First-principles data

| compound | case | functional | remark | TS energy shift, covered minus clean surface, gas-referenced [eV] |
|---|---|---|---|---|
| reaction Ru(CH3)Cp(CO)2* + O* → Ru(cyclo[CCHCHCHCH])(CH3)(CO)2* + OH* on Ru(0001) precovered with 10.1 O per nm² | cell cross-section 1.59 nm^2 | rev-vdW-DF2 | this method missed its lab check on clean surfaces' barriers; the clean surface's cell may differ in width; it binds differently on the clean surface | 2.52 |
| the reaction Ir(CH2CHCHCH2)(Cp)* → Ir(Cp)* + CH2CHCHCH2* on Ir(211) precovered with 7.7 NH per nm² | 1.82 nm² cell | RPBE//rev-vdW-DF2 | the barrier may be too high, as the path starts above the reactants' lowest state | 2.74 |